First-principles data

r²SCAN+rVV10 predicts that tetragonal (P42/nmc) ZrO2 with Ba on 3.12% of the cation sites and compensating vacancies on 1.56% of the O sites (clamped to the polar phase's (111) plane at 0% biaxial strain, in its own lowest orientation, one quasi-random Zr31BaO63 cell) has an effective coordination number of barium of 7.4, a mean bond length at Ba sites of 2.584 Å, an effective coordination number of zirconium of 6.5, a mean bond length at Zr sites of 2.149 Å, an effective coordination number of oxygen of 3.3 and a mean bond length at O sites of 2.152 Å.

r²SCAN+rVV10 predicts that polar o-Hf<sub>0.5</sub>Zr<sub>0.5</sub>O<sub>2</sub> with 6.25% of the cations replaced by Ba and 3.12% of the O sites left vacant as compensation ((111) film, equibiaxial strain -2%, one SQS realization, cell contents Hf<sub>15</sub>Zr<sub>15</sub>Ba<sub>2</sub>O<sub>62</sub>) has an effective coordination number of barium of 6.8, a mean bond length at Ba sites of 2.591 Å, an effective coordination number of hafnium of 6.6, a mean bond length at Hf sites of 2.112 Å, an effective coordination number of zirconium of 6.4 and a mean bond length at Zr sites of 2.125 Å.

r²SCAN+rVV10 predicts that polar o-HfO<sub>2</sub> with 3.12% of the cations replaced by Ba and 1.56% of the O sites left vacant as compensation (epitaxially strained to the (001) plane of the polar phase at +3% biaxial strain, in its own lowest-energy orientation, single Hf<sub>31</sub>BaO<sub>63</sub> SQS) has an effective coordination number of barium of 6.8, a mean bond length at Ba sites of 2.613 Å, an effective coordination number of hafnium of 6.4, a mean bond length at Hf sites of 2.132 Å, an effective coordination number of oxygen of 3.2 and a mean bond length at O sites of 2.133 Å.

r²SCAN+rVV10 gives polar o-Hf<sub>0.5</sub>Zr<sub>0.5</sub>O<sub>2</sub> with 3.12% of the cations replaced by Ba and 1.56% of the O sites left vacant as compensation ((111) film, equibiaxial strain 0%, one SQS realization, cell contents Zr<sub>16</sub>Hf<sub>15</sub>BaO<sub>63</sub>) an effective coordination number of barium of 7.0, a mean bond length at Ba sites of 2.596 Å, an effective coordination number of hafnium of 6.7, a mean bond length at Hf sites of 2.129 Å, an effective coordination number of zirconium of 6.6 and a mean bond length at Zr sites of 2.143 Å.

r²SCAN+rVV10 gives antipolar orthorhombic (Pbca) HfO2 with Ba on 6.25% of the cation sites and compensating vacancies on 3.12% of the O sites (stress-free, one quasi-random Hf30Ba2O62 cell) an effective coordination number of barium of 7.1, a mean bond length at Ba sites of 2.623 Å, an effective coordination number of hafnium of 6.6, a mean bond length at Hf sites of 2.126 Å, an effective coordination number of oxygen of 3.3 and a mean bond length at O sites of 2.126 Å.

r²SCAN+rVV10 gives rutile TiO2 with 1 Ba for Ti and 1 O vacancy in 16 formula units (lowest arrangement found, stress-free, space group P1) (remark: not checked against measurements; the rutile cell is partly reconstructed; the rutile cell can't hold a distortion that may lower it) a Ba effective coordination number of 9.9, a maximum deviation of barium from its ideal crystallographic position of 1.61 Å and a maximum deviation of oxygen from its ideal crystallographic position of 0.31 Å.